First-principles data

| Compound | Symmetry | Case | Method | Remark | Surface energy σ [J m⁻²] |
|---|---|---|---|---|---|
| Ti4GaC2As | P-6m2 | (11-20) surface, 4.6 Å film | SevenNet-0 (machine-learned potential) | - | 1.94 |
| Hg3S2Te | Cc | (010) surface, 6.5 Å film | r²SCAN | - | 0.19 |
| V5Ru6Zn | Cmmm | (010) surface, 12.6 Å film | r²SCAN+SOC | - | 2.85 |
| Pt3Pd7(100) slab | C2/m | 13.7 Å slab | r²SCAN+SOC | doubtful: it includes the strain energy of another functional's geometry | 1.98 |
| RhAg2F8(100) slab | C2/m | 9.6 Å slab | SevenNet-0 (machine-learned potential) | - | 0.18 |
| InGaAsSb(11-20) slab | P3m1 | 6.5 Å slab | optB88-vdW | doubtful: it includes the strain energy of another functional's geometry | 0.53 |
| Nb4WGe3(100) slab | I4/mcm | 10.0 Å slab | vdW-DF2 | doubtful: it includes the strain energy of another functional's geometry | 1.80 |
| Rh3Si | I4/mcm | (101) surface, 6.5 Å film | MS1 | doubtful: it includes the strain energy of another functional's geometry | 2.21 |
| SrNiO3(10-10) slab | P63mc | 13.9 Å slab | r²SCAN | - | 0.72 |
| TiMnRhCo(110) slab | F-43m | 6.3 Å slab | AM05 | - | 2.43 |
| AgZn2GaS4(100) slab | I-42m | 8.2 Å slab | PET-MAD-S 1.6 (machine-learned potential) | - | 0.78 |
| KSnBr3(100) slab | Cmcm | 4.3 Å slab | LDA | doubtful: it includes the strain energy of another functional's geometry | 0.21 |